Computed values

We ran r2SCAN on the NiZrSi2 (001) surface in Cmcm (9.6 Å film) and found that its mean distance to the nearest neighbour is 2.383 Å, its distance between the film's outermost nuclei is 7.971 Å and its shortest distance between two atoms is 2.165 Å.
We ran HSE06 on the ScRbO2 (110) surface in I-42d (10.5 Å film) and found that its mean distance to the nearest neighbour is 2.152 Å, its distance between the film's outermost nuclei is 9.020 Å and its shortest distance between two atoms is 1.831 Å.
We ran r2SCAN on the (11-20) surface of Cd2ZnS2Te in P3m1 (8.3 Å film) and found that its mean distance to the nearest neighbour is 2.459 Å, its distance between the film's outermost nuclei is 7.499 Å and its shortest distance between two atoms is 2.302 Å.
We ran r2SCAN on the ScInO3 (11-20) surface in R3m (3.4 Å film) and found that its mean distance to the nearest neighbour is 2.022 Å, its distance between the film's outermost nuclei is 2.093 Å and its shortest distance between two atoms is 1.918 Å.
When the (101) surface of AuGaSe2 in P42/m (17.6 Å film) is calculated with HSE06, the mean distance to the nearest neighbour is 2.404 Å, the distance between the film's outermost nuclei is 17.39 Å and the shortest distance between two atoms is 2.249 Å.
We ran HSE06 on the KGeNO (100) surface in Pca2_1 (8.6 Å film) and found that its mean distance to the nearest neighbour is 1.970 Å, its distance between the film's outermost nuclei is 7.175 Å and its shortest distance between two atoms is 1.700 Å.
When the Sn2La2Sr (100) surface in P4/mbm (13.5 Å film) is calculated with r2SCAN, the mean distance to the nearest neighbour is 3.253 Å, the distance between the film's outermost nuclei is 11.86 Å and the shortest distance between two atoms is 3.145 Å.
We ran r2SCAN on the Ru5WSc4 (110) surface in P4/mmm (8.9 Å film) and found that its mean distance to the nearest neighbour is 2.648 Å, its distance between the film's outermost nuclei is 6.976 Å and its shortest distance between two atoms is 2.476 Å.